Formula	Space group	Case	Method	Remark	Result
CrMo2WN4	P3m1	-0.5% isotropic strain within the (0001) plane	LDA (VWN)	doubtful	theoretical E_gap 0.0 eV
ordered Cd0.5Hg0.5S	R3m	+0.5% [11-20] uniaxial strain	PET-MAD-S 1.6 (machine-learned potential)	without LO-TO splitting	highest phonon wavenumber at q = 0 (without LO–TO splitting) 289 cm^-1
BiSbSeTe2	Cm	-	r2SCAN+D3(BJ)	-	shortest bond length from Te to its first coordination sphere 2.974 Å; longest Te–neighbour distance in the first coordination sphere 3.197 Å
PbGe7	P3m1	under 3 GPa	PBEsol	-	cell length a 4.033 Å; c 13.46 Å; density 6.267 g/cm3; mean nearest-neighbor separation 2.458 Å; shortest bond length from Pb to its first coordination sphere 2.609 Å; longest Pb–neighbour distance in the first coordination sphere 2.667 Å